Computed values

Mg2YSbO6 in R3, +2.4% shear strain between [0001] and [1-100] by HSEsol -> effective mass of electrons 0.42 m0
trigonal LiGeBiSe3 in P3m1 by HSE06 -> formation enthalpy -0.55 eV atom⁻¹
tetragonal CsNa2SbSe4 in I-42m, [100] axis strained uniaxially by +1.6% by DD-r2SCANH -> calculated electronic band gap 3.44 eV
tetragonal Pb2TiSnO6 in P4/mmm by GGA-PBEsol -> formation enthalpy -1.92 eV atom⁻¹
HfZrMo4O16 in C2/m, +3% uniaxial strain along [100], other dimensions held by HSE06 -> calculated electronic band gap 4.37 eV
MgCo2In in P4/mmm by PBEsol+DMFT -> largest local d moment surviving at long times in the paramagnet 0.298 μ_B, instantaneous d-shell moment (maximum over sites) 1.376 μ_B, quasi-particle mass in units of the bare band mass 1.729
tetragonal calcium fluoride hydride in P4222 by SCAN+rVV10 -> median optical transition energy 9.247 eV, energy relative to the F-43m ordering -8.531 meV/atom
tetragonal Al7PSb6 in I-4m2, under uniaxial strain of +1.5% in the [100] direction, other dimensions fixed by GGA-PBEsol -> calculated electronic band gap 0.69 eV